Formula & Symmetry & System & Method & Remark & Result \\
\hline
Ca$_2$Cu$_2$Mg & P$\bar{3}$m1, #164 & substitutional Cd impurity at the Mg site (Cd$_{Mg}$), 1/6 substitution & DFT-PBEsol & doubtful & density of states within about 0.4 eV of the Fermi energy 0.686 states/eV per atom \\
HfZrCSb & P-3m1 & - & DFT-r2SCAN & - & density of states within about 0.4 eV of the Fermi energy 0.451 states/eV per atom \\
AlTe$_4$Zn$_2$ & P$\bar{4}$2m, #111 & substitutional Cd impurity at the Al site (Cd$_{Al}$), 1/4 substitution & DFT-r2SCAN & - & density of states within about 0.4 eV of the Fermi energy 0.592 states/eV per atom \\
Co$_4$Ni$_3$RhRu$_4$ & Fmm2, #42 & - & DFT-PBEsol & - & density of states within about 0.4 eV of the Fermi energy 1.330 states/eV per atom; spin polarization near E$_F$ -21.31 %; maximum local spin moment 1.586 μB; energy of mixing ΔE$_{mix}$ (reference states: RuCoNi and RuCoRh, both in space group Pmm2) 4.993 meV/atom \\
Pd$_3$Te$_2$ & Cmcm, #63 & - & r2SCAN+SOC & - & density of states within about 0.4 eV of the Fermi energy 0.534 states/eV per atom \\
Al$_2$CaLaSi$_2$ & P$\bar{3}$m1, #164 & substitutional Na impurity at the Ca site (Na$_{Ca}$), 1/4 substitution & r2SCAN+D3(BJ) & - & density of states within about 0.4 eV of the Fermi energy 0.406 states/eV per atom \\
S$_3$Ti$_2$V & P6$_3$22, #182 & - & DFT-r2SCAN & - & density of states within about 0.4 eV of the Fermi energy 0.677 states/eV per atom; energy of mixing ΔE$_{mix}$ (reference states: TiS and VS, both in space group P63/mmc) 1.788 meV/atom \\
L12 TaRh3 & Pm-3m & Sb substituting for Rh, 1 in 24 & DFT-r2SCAN & - & density of states within about 0.4 eV of the Fermi energy 0.496 states/eV per atom \\